Q: What does r2SCAN give for W₂NbB₄ in #71?
A: The bulk modulus is 337 GPa.

Q: What does r2SCAN give for AuNi₄Ho in #216?
A: The electric field gradient (EFG) Vzz at holmium nuclei is 0.00 ×10²¹ V/m², the electric field gradient (EFG) Vzz at nickel nuclei is 0.26 ×10²¹ V/m², the η of the EFG at Ni is 0.00, the Ni quadrupolar coupling constant CQ (absolute value) is 1.01 MHz, the highest Ni NQR frequency is 0.503 MHz and the electric field gradient (EFG) Vzz at gold nuclei is 0.00 ×10²¹ V/m².

Task: estimate the r2SCAN result for Sn₄Pt₃NiSr₂ in #115.
Answer: Re(ε) at 633 nm -7.9 and imaginary part of the dielectric constant at a wavelength of 633 nm 13

Task: estimate the r2SCAN result for TaNb2Al2 in P4/mbm.
Answer: plasma frequency ωp 3.55 eV, rms band velocity at the Fermi level 4.95 ×10⁵ m/s, bulk resistivity × electron mean free path 20.2 ×10⁻¹⁶ Ω m², minimum plasma energy ħω_p 2.57 eV, maximum plasma frequency 4.95 eV and ρλ along the most favorable axis 10.5 ×10⁻¹⁶ Ω m²

Q: What does r2SCAN give for Ta4InC3 in P63/mmc?
A: The mean Bader charge on tantalum atoms is 1.61 e, the mean Bader charge on indium atoms is -0.45 e and the mean Bader charge on carbon atoms is -2.00 e.

Task: estimate the HSE06 result for LaBaBS₄ in #11.
Answer: theoretical lowest direct bandgap 3.25 eV and bandgap calculated with spin–orbit coupling (SOC) 3.09 eV

Q: What does r2SCAN give for CuPtHfMg in #216?
A: The V/N is 16.4 A^3/atom.

Q: What does r2SCAN+U give for AgCo2GaF8 in C2/m?
A: The electric field gradient (EFG) Vzz at gallium nuclei is 3.41 ×10²¹ V/m², the η of the EFG at Ga is 0.75, the Ga quadrupolar coupling constant CQ (absolute value) is 14.1 MHz and the highest Ga NQR frequency is 7.69 MHz.

Task: estimate the r2SCAN result for Al₂YbS₄ in #66.
Answer: shear elastic modulus 28.2 GPa, tensile modulus 70.4 GPa, Poisson's coefficient ν 0.25, ρ 3.90 g/cm^3, bulk modulus of elasticity 43.8 GPa and A^U 0.98

Task: estimate the r2SCAN result for La5Ni6In11 in Cmmm.
Answer: mean Bader charge on lanthanum atoms 1.38 e, mean Bader charge on nickel atoms -0.68 e and mean Bader charge on indium atoms -0.26 e

Q: What does r2SCAN give for InNa₂RbF₆ in #146?
A: The V/N is 15.9 A^3/atom.

Task: estimate the r2SCAN result for MoPdSr₂O₆ in #12.
Answer: 11 component of the elastic stiffness tensor in Voigt notation 151 GPa, 12 component of the elastic stiffness tensor in Voigt notation 67.7 GPa, 13 component of the elastic stiffness tensor in Voigt notation 66.2 GPa, 22 component of the elastic stiffness tensor in Voigt notation 247 GPa, 23 component of the elastic stiffness tensor in Voigt notation 136 GPa and 33 component of the elastic stiffness tensor in Voigt notation 275 GPa